According to HSE, BaLaRuO₄ in I4mm (remark: doubtful: the run may have ended in a false, metastable or unconverged electronic or spin state) has a density of states within about 0.2 eV of the Fermi energy of 0.161 states/eV per atom and a DOS spin polarization near E_F of -99.95 %. At the GGA-PBEsol level, InGa₆P₇ in Imm2 ((001) in-plane biaxial strain of +2.4%) shows a longest Ga–neighbour distance in the first coordination sphere of 2.393 Å and a relative change in the (001) interplanar spacing of -2.260 %. At the HSE level, HfZn₃ in P6₃/mmc shows a density of states within about 0.2 eV of the Fermi energy of 0.362 states/eV per atom. At the LAK level, Nb3CrC4 in Pm-3m (+1% biaxial strain in the (001) plane) shows a calculated band gap E_g of 0.00 eV. According to MACE-MPA-0 (machine-learned potential), Ti2TaVC4 in R-3m has an elastic modulus C44 of 234.9 GPa, a polycrystalline Poisson's ratio ν (Hill average) of 0.223, a v_L (polycrystal) of 8.744 km s⁻¹, a S-wave velocity of the polycrystalline material of 5.220 km s⁻¹ and a Debye temperature (elastic) of 795.9 K. According to HSE, Ba4BiAsO8 in Cmmm (+0.75% uniaxial strain along [100]) has a volume of 16.7 A^3/atom. According to AM05, ordered Zr₀.₅Ti₀.₅Ni₂Si₂ in Cmmm has a calculated band gap E_g of 0.00 eV. At the HSE level, Cd₂MnS₃ in P6₃mc ((11-20) in-plane biaxial strain of +2%) (remark: not the ground state) shows a wavenumber of the lowest-lying optical phonon at the Brillouin zone centre (negative if imaginary) of 27.56 1/cm.